DFT results

We ran harmonic transition-state theory on rev-vdW-DF2 on the reaction Ta(N(CH3)2)4(NH2)* → Ta(N(CH3)2)4(NH)* + H* on N-terminated ε-TaN(10-11) (remark: this method missed its lab check on barriers) and found that its log10 k_fwd (s⁻¹) at 200 °C is 7.4, its log10 k_fwd (s⁻¹) at 300 °C is 8.3, its log10 k_fwd (s⁻¹) at 400 °C is 9.0 and its 300 °C reverse rate constant per site at unit coverages, log10(k/s⁻¹) is -5.7. When SiH2Cl(a) → SiH2(a) + Cl(a) on the Mo(110) facet is calculated with harmonic transition-state theory on r2SCAN+rVV10//rev-vdW-DF2 (remark: the same calculation in rev-vdW-DF2 missed its lab check on barriers; the saddle is mainly another motion than the bond's breaking), the log10 k_fwd (s⁻¹) at 200 °C is 6.3, the log10 k_fwd (s⁻¹) at 300 °C is 7.4, the log10 k_fwd (s⁻¹) at 400 °C is 8.1 and the 300 °C reverse rate constant per site at unit coverages, log10(k/s⁻¹) is -1.3.